DFT results

interstitial H near the interface of Al2O3 on Al0.25Ga0.75N(0001), 4.6 Å into the amorphous Al2O3 from interface 2, the N face, (000-1), of Al0.25Ga0.75N against Al2O3, bonded to 1 O at charge +1, bonded to 1 Al at charge -1 by hybrid DFT (HSE06) (remark: one site in one model; this method missed its lab check) => isotropic part of the 1H hyperfine tensor at the atom with the largest spin, charge state 0 1235.9 MHz